First-principles data

At the r2SCAN and r2SCAN+rVV10 level, AgBiP2Se6 in R-3 shows a highest polar LO phonon frequency of 454 cm^-1. According to r2SCAN and r2SCAN+rVV10, LiGa(NH2)4 in P21 has a highest polar LO phonon frequency of 3569 cm^-1. At the r2SCAN and HSE06 level, Co3VSe2S2 in Cmm2 shows a highest polar LO phonon frequency of 426 cm^-1. At the DFT (r2SCAN) level, AgBF4 in Pnma shows a highest polar LO phonon frequency of 1174 cm^-1. According to DFT (r2SCAN), Ca2TiSn2O8 in C2/m has a highest polar LO phonon frequency of 689 cm^-1. At the r2SCAN+rVV10 and PBEsol level, BaGdCuTe3 in Cmcm shows a highest polar LO phonon frequency of 170 cm^-1. At the DFT (r2SCAN) level, BaB4O7 in Pmn21 shows a highest polar LO phonon frequency of 1346 cm^-1. According to DFT (r2SCAN), Ca2MgCrN4 in Pmn21 has a highest polar LO phonon frequency of 936 cm^-1. According to r2SCAN and r2SCAN+rVV10, AgBi2SbS6 in R3 has a highest polar LO phonon frequency of 321 cm^-1. At the r2SCAN and r2SCAN+rVV10 level, CuGa3As2Te2 in P-4m2 shows a highest polar LO phonon frequency of 271 cm^-1. At the r2SCAN+U and PBEsol+U level, quadruple perovskite ErCu3Fe4O12 shows a highest polar LO phonon frequency of 614 cm^-1. According to r2SCAN and r2SCAN+rVV10, BaSnTe2 in P21/c has a highest polar LO phonon frequency of 158 cm^-1. According to r2SCAN and r2SCAN+rVV10, LiGaBr4 in P21/c has a highest polar LO phonon frequency of 313 cm^-1. At the r2SCAN and r2SCAN+rVV10 level, HfGeTe4 in Cmc21 shows a highest polar LO phonon frequency of 230 cm^-1. According to DFT (r2SCAN), Bi3O4Cl in C2/c has a highest polar LO phonon frequency of 639 cm^-1. At the r2SCAN and r2SCAN+rVV10 level, HgZnTe2 in Pmc21 shows a highest polar LO phonon frequency of 192 cm^-1.